Simulation summary

- Zr12Ag2ZnGa (space group Fm-3): BLYP calculated band gap E_g 0.00 eV
- FrVTe2 (francium vanadium telluride) (space group C2/c, #15), (001) surface, 11.3 Å thick layer: r2SCAN meta-GGA (remark: doubtful: the cell's symmetry or starting geometry may have kept it from a lower structure) calculated band gap E_g 0.00 eV
- Ca6Mg2N (calcium magnesium nitride) (space group Fm-3m, #225), (111) surface, 5.9 Å thick layer: HSEsol calculated band gap E_g 0.00 eV
- Co-Pd compound Co5Pd3 (space group R3m, #160), (11-20) surface, 3.9 Å thick layer: r2SCAN meta-GGA calculated band gap E_g 0.00 eV
- Fe-Co-Al compound FeCo2Al8 (space group Immm, #71), (001) surface, 15.9 Å thick layer: r2SCAN meta-GGA (remark: not the ground state) calculated band gap E_g 0.00 eV
- Ba4P2O (space group Cmce, #64): r2SCAN meta-GGA calculated band gap E_g 1.28 eV
- Rb2K2Zn2SiGe (space group Amm2, #38): r²SCAN0 calculated band gap E_g 1.51 eV
- TaPtSe5 (space group Cmcm), sheet, 1 layer: HSE06+D3(BJ) calculated band gap E_g 0.00 eV
- stannite Cu2HgGeS4 (space group I-42m), (100) surface, 10.9 Å film: GGA-PBEsol calculated band gap E_g 0.00 eV; vs expt.: bulk Cu2HgGeS4 (high-temperature orthorhombic, Pmn21): band gap 1.6 eV
- Ca2PbBr6 (space group P-31m), (10-10) surface, 18.9 Å film: HSE06 hybrid DFT calculated band gap E_g 4.56 eV
- Mg-Cu-Zn compound MgCu6Zn6 (space group P6/mmm, #191): BEEF-vdW calculated band gap E_g 0.00 eV
- EuAu2Ge2 (europium gold germanide) (space group I4/mmm, #139), (100) surface, 4.4 Å thick layer: r2SCAN meta-GGA calculated band gap E_g 0.00 eV
- LiCu2Si (space group Fm-3m), (110) surface, 4.0 Å film: HSE12s calculated band gap E_g 0.00 eV
- Ca-Rh-Bi compound CaRhBi (space group Pnma, #62), (100) surface, 3.6 Å thick layer: HSE06 hybrid DFT calculated band gap E_g 0.47 eV
- MgCd2Hg2S5 (space group I-4m2), (100) surface, 6.2 Å film: HISS+SOC calculated band gap E_g 2.54 eV
- Li2AcBS4 (space group I-42m, #121), (100) surface, 9.5 Å thick layer: HSE06 hybrid DFT calculated band gap E_g 2.89 eV